Computed values

## Eu2TeSe (R-3m)
PBE results
volume: 31.4 Å^3/atom

## NbVP2 (niobium vanadium phosphide) (Imm2), (001) biaxial strain, ε = -3%
SevenNet-0 (machine-learned potential) results
volume: 14.5 Å^3/atom

## Mn-Fe-Sn compound Mn3Fe3Sn2 (P-6m2)
MACE-MPA-0 (machine-learned potential) results
volume: 14.4 Å^3/atom

## CaCdSbI (Pmm2), at 1 GPa
PBE results
volume: 42.0 Å^3/atom

## CuPt-ordered Ga2PAs (R3m)
GFN1-xTB (tight binding) results
volume: 23.2 Å^3/atom

## Na-Y-Pd compound NaYPd10 (P6/mmm), -0.8% uniaxial deformation along [0001]
PBEsol results
volume: 17.2 Å^3/atom

## WSe3 (P4/ncc), -0.5% biaxial strain in the (001) plane
PBE+D3(BJ) results
volume: 27.7 Å^3/atom

## CaCu3Sn4O12 (calcium copper tin oxide) (Im-3)
PBE results
volume: 11.7 Å^3/atom

## SnSi (Pmma)
PET-OMAD-S (machine-learned potential) results
volume: 26.6 Å^3/atom

## La2ScTiO6 (lanthanum scandium titanium oxide) (Pm)
PET-OMat-S (machine-learned potential) results
volume: 15.9 Å^3/atom

## TiHfCN (Pm), +0.8% uniaxial deformation along [001]
r2SCAN results
volume: 11.1 Å^3/atom

## ScAlPAs (Pmn21)
PBEsol results
volume: 22.2 Å^3/atom